formula & symmetry & system & theory & ħω of He (softer of two modes perpendicular to the path, fixed host) [meV] & higher He vibrational frequency ħω normal to the jump path in a rigid host lattice [meV] \\
\hline
AlTiN$_2$ & I4$_1$/amd & He interstitial migration, at the highest saddle for diffusion in three dimensions, He next to 1 Al and 1 N, host Al displaced off the lattice sites & r2SCAN & 57 & 218 \\